At the rev-vdW-DF2 level, one Cu atom filling a single Si vacancy in the uppermost plane of the Co/Si-terminated CoSi2 (110) facet (remark: this method missed its lab check on pure metals) shows a reaction energy ΔE for host + Cu(s) → Cu-substituted host + Si(s) of 0.90 eV and a segregation energy E_seg with respect to the same type of site at a depth of 3.8 Å (negative if this site is favoured) of -0.48 eV.
At the BEEF-vdW on rescaled rev-vdW-DF2 geometries level, the Ag_Ni defect 0.5 Å beneath the Ni/Si-terminated (111) surface of NiSi (crystal axes b, a, c in order of increasing length) (remark: the same calculation in rev-vdW-DF2 missed its lab check on pure metals) shows an energy to replace one nickel atom with silver, using solid silver and ferromagnetic solid nickel as reservoirs of 1.05 eV and a segregation energy E_seg with respect to the same type of site at a depth of 4.0 Å (negative if this site is favoured) of -1.44 eV.
At the rev-vdW-DF2 level, substitutional Mo at a lattice site 0.7 Å below the stepped Ir(211) surface (remark: this method missed its lab check on pure metals) shows a reaction energy ΔE for host + Mo(s) → Mo-substituted host + Ir(s) of -0.97 eV and a segregation energy E_seg with respect to the same type of site at a depth of 4.6 Å (negative if this site is favoured) of 0.15 eV.
At the rev-vdW-DF2 level, Ga in place of one Si atom in the top plane of the Si-terminated Mo3Si(110) surface (remark: this method missed its lab check on pure metals) shows a substitutional impurity formation energy (μ_Ga set by gaseous GaH3 minus 3/2 H2, μ_Si by bulk solid Si) of -1.13 eV and a segregation energy E_seg with respect to the same type of site at a depth of 3.2 Å (negative if this site is favoured) of -0.17 eV.
At the BEEF-vdW on rescaled rev-vdW-DF2 geometries level, Ni-substituted C54-TiSi2(111) (Si-terminated, one Si → Ni, site depth 0.6 Å) (indexed with a < b < c, Ni off-site after relaxation) (remark: the same calculation in rev-vdW-DF2 missed its lab check on pure metals; the clean surface is partly reconstructed) shows a substitution energy relative to bulk Si and ferromagnetic bulk Ni of 0.38 eV and a segregation energy E_seg with respect to the same type of site at a depth of 4.4 Å (negative if this site is favoured) of -0.30 eV.
At the rev-vdW-DF2 level, P in place of one N atom 4.3 Å below the TiN(100) surface (remark: this method missed its lab check on pure metals) shows a substitution energy (P taken from gaseous PH3 minus 3/2 H2, N returned to gaseous NH3 minus 3/2 H2) of 3.45 eV.
According to r2SCAN+rVV10 on rescaled rev-vdW-DF2 geometries, N in place of one Si atom in the top plane of the Si-terminated tetragonal MoSi2(112) surface (N relaxes off the site) (remark: the same calculation in rev-vdW-DF2 missed its lab check on pure metals) has a substitutional impurity formation energy (μ_N set by gaseous NH3 minus 3/2 H2, μ_Si by bulk solid Si) of 2.00 eV and a segregation energy E_seg with respect to the same type of site at a depth of 4.4 Å (negative if this site is favoured) of -2.16 eV.
At the r2SCAN+rVV10 on rescaled rev-vdW-DF2 geometries level, one Zn atom replacing one Al atom 2.8 Å under the Al-terminated (100) face of RuAl (remark: the same calculation in rev-vdW-DF2 missed its lab check on pure metals) shows a reaction energy ΔE for host + Zn(s) → Zn-substituted host + Al(s) of 1.63 eV and a segregation energy E_seg with respect to the same type of site at a depth of 5.8 Å (negative if this site is favoured) of -0.19 eV.
According to BEEF-vdW on rescaled rev-vdW-DF2 geometries, zinc substituting for a single rhodium atom 0.5 Å beneath the silicon-terminated (011) surface of RhSi in the MnP structure (crystal axes b, a, c in order of increasing length) (remark: the same calculation in rev-vdW-DF2 missed its lab check on pure metals) has a reaction energy ΔE for host + Zn(s) → Zn-substituted host + Rh(s) of 1.59 eV and a segregation energy E_seg with respect to the same type of site at a depth of 3.3 Å (negative if this site is favoured) of -0.33 eV.
According to BEEF-vdW on rescaled rev-vdW-DF2 geometries, S in place of one Si atom 4.1 Å below the Si-terminated NbSi2(10-12) surface (remark: the same calculation in rev-vdW-DF2 missed its lab check on pure metals) has a substitution energy of S for Si (S referenced to gas-phase H2S minus H2, Si to solid Si) of 0.58 eV.
At the r2SCAN+rVV10 on rescaled rev-vdW-DF2 geometries level, substitutional B at a lattice site 0.7 Å below the stepped Rh(211) surface (relaxed B position: off-site) (remark: the same calculation in rev-vdW-DF2 missed its lab check on pure metals; the slab may have a lower magnetic state; metastable, as a structure with a displaced host atom lies lower) shows a substitutional impurity formation energy (μ_B set by gaseous BH3 minus 3/2 H2, μ_Rh by bulk solid Rh) of -0.88 eV and a segregation energy E_seg with respect to the same type of site at a depth of 4.5 Å (negative if this site is favoured) of -1.04 eV.
According to r2SCAN+rVV10 on rescaled rev-vdW-DF2 geometries, Zr in place of one Ni atom 2.1 Å below the Al/Ni-terminated NiAl(110) surface (remark: the same calculation in rev-vdW-DF2 missed its lab check on pure metals) has an energy to replace one nickel atom with zirconium, using solid zirconium and ferromagnetic solid nickel as reservoirs of 2.16 eV and a segregation energy E_seg with respect to the same type of site at a depth of 4.2 Å (negative if this site is favoured) of -0.64 eV.
At the RPBE on rescaled rev-vdW-DF2 geometries level, Co/Si-terminated CoSi(100) with one Si atom 4.4 Å below the surface replaced by O (relaxed O position: off-site) (remark: the same calculation in rev-vdW-DF2 missed its lab check on pure metals; the clean slab may be magnetic) shows a substitution energy of O for Si (O referenced to gas-phase H2O minus H2, Si to solid Si) of 4.27 eV.
According to RPBE on rescaled rev-vdW-DF2 geometries, Si/Ti-terminated Ti5Si3(0001) with one Ti atom 1.1 Å below the surface replaced by C (relaxed C position: off-site) (remark: the same calculation in rev-vdW-DF2 missed its lab check on pure metals) has a substitution energy of C for Ti (C referenced to gas-phase CH4 minus 2 H2, Ti to solid Ti) of 5.53 eV and a segregation energy E_seg with respect to the same type of site at a depth of 3.8 Å (negative if this site is favoured) of 0.07 eV.
At the rev-vdW-DF2 level, Al/Co-terminated CoAl(110) with one Co atom 0.2 Å below the surface replaced by Cl (relaxed Cl position: off-site) (remark: this method missed its lab check on pure metals) shows a formation energy of substitutional Cl on the Co site, with μ_Cl from gas-phase HCl − ½ H2 and μ_Co from ferromagnetic bulk Co of -1.07 eV and a segregation energy E_seg with respect to the same type of site at a depth of 4.1 Å (negative if this site is favoured) of -5.85 eV.
According to rev-vdW-DF2, Ru(10-11) with one top-layer Ru atom replaced by Al (remark: this method missed its lab check on pure metals) has a reaction energy ΔE for host + Al(s) → Al-substituted host + Ru(s) of -1.75 eV and a segregation energy E_seg with respect to the same type of site at a depth of 4.4 Å (negative if this site is favoured) of -1.13 eV.